Calculated properties

| crystal | symmetry | case | method | result |
|---|---|---|---|---|
| Zn3Al2SnO8 | Cm | on the lattice of Cd3Al2SnO8 | DFT (r2SCAN) | mean nearest-neighbour distance 2.017 Å; Zn-site bond distance averaged over the first neighbor shell 2.151 Å |
| hexagonal Gd2O3 | P-3m1 | -1% biaxial strain in the (0001) plane | WC | max. atomic spin moment m_s 7.001 Bohr magnetons |
| calcite (CaCO3) | - | +1.6% biaxial strain in the (0001) plane | PET-OMat-S (machine-learned potential) | ΔE vs. the undeformed cell 2.715 meV atom⁻¹; average in-plane stress (tensile positive) 2.081 GPa |
| Ga5Al3As8 | P3m1 | P3m1 order with 25% unlike pairs | PET-MAD-S 1.6 (machine-learned potential) | ΔE_f -0.50 eV per atom |